{"compound": "LaₓY₁₋ₓVO₄ (x = 0.5)", "space_group": "I4₁/amd, No. 141", "system": "random substitutional alloy", "method": "DFT-r2SCAN", "average volume per atom [Å3/atom]": 14.2}
{"compound": "Ba₃Sr₄O₇", "space_group": "Immm, No. 71", "system": "electron trapped by its own lattice distortion", "method": "DFT-r2SCAN", "remark": "no self-trapped carrier was found", "E_trap [eV]": 0.00}
{"compound": "lecontite (NH₄NaSO₄·2H₂O)", "system": "(101) facet, outermost layer H (out of H₅NaO₂), subsurface H (out of HO), N, H, H₂O, O (out of HO), H₄NaO₂ (out of H₅NaO₂) and O, from the bulk band edges", "method": "r²SCAN+rVV10", "valence band maximum below the vacuum level [eV]": 6.32}
{"compound": "kiddcreekite Cu₆SnWS₈", "system": "W vacancy", "method": "r²SCAN with HSE06 band edges", "number of unpaired electrons (q = 0)": 0.00, "number of unpaired electrons (q = -1)": 1}
{"compound": "ZrCuGe₂", "space_group": "P4/nmm, No. 129", "system": "dilute Ga impurity", "method": "DFT-r2SCAN", "remark": "it replaces Cu; with a chemical potential of -0.12 eV for the replaced atom", "solution energy relative to the elemental solute [eV]": -0.27}
{"compound": "Gd₆MoO₁₂", "space_group": "R3̄, No. 148", "system": "(213̄4) facet, outermost layer GdO₂, subsurface Gd₄MoO₈", "method": "DFT-r2SCAN", "outward displacement of the outermost Gd atoms relative to the slab centre [Å]": -0.21}
{"compound": "Co₂B (dicobalt boride)", "space_group": "I4/mcm, No. 140", "system": "dilute F on the B site", "method": "DFT-r2SCAN", "remark": "with a chemical potential of -0.57 eV for the replaced atom", "solution energy relative to the elemental solute [eV]": 1.67}
{"compound": "C2H6O2", "space_group": "P212121", "system": "H vacancy, site 4a at 0.12 0.12 0.32", "method": "r²SCAN+rVV10 with HSE06 band edges", "trap level Et − Ev (+/0) [eV]": 3.31, "trap depth Ec − Et (+/0) [eV]": 4.12, "trap level Et − Ev (0/−) [eV]": 5.47, "trap depth Ec − Et (0/−) [eV]": 1.96}
{"compound": "Rh2O3", "space_group": "Pbcn", "system": "interstitial Rh", "method": "r²SCAN with HSE06 band edges", "remark": "further charges may be stable", "trap level Et − Ev (+/0) [eV]": 1.82, "trap depth Ec − Et (+/0) [eV]": 0.72}
{"compound": "Na₂Ba₂UO₂S₄", "space_group": "P1̄, No. 2", "system": "F on the S site, 2i Wyckoff site with reduced coordinates (0.32, 0.66, 0.82)", "method": "r²SCAN with HSE06 band edges", "trap level Et − Ev (+/0) [eV]": 1.31, "trap depth Ec − Et (+/0) [eV]": 1.24}
{"compound": "Ag₂InBS₄", "space_group": "I4̄, No. 82", "system": "(101) facet, outermost layer S, subsurface B, S and In, from the bulk band edges", "method": "DFT-HSE06", "conduction band minimum below the vacuum level [eV]": 4.30}
{"compound": "LaRh2Ge2", "space_group": "I4/mmm", "system": "dilute Mn solute", "method": "DFT-r2SCAN", "remark": "it replaces Rh; with a chemical potential of -1.11 eV for the replaced atom", "solution energy relative to the elemental solute [eV]": -0.14}